{"compound": "ZrW2O8", "space_group": "P-3m1", "method": "HSE06+BSE", "binding energy of the lowest Q = 0 exciton [eV]": 1.413, "E_opt (first bright exciton) [eV]": 3.805, "index of refraction n at a wavelength of 589 nm accounting for electron-hole attraction": 1.990}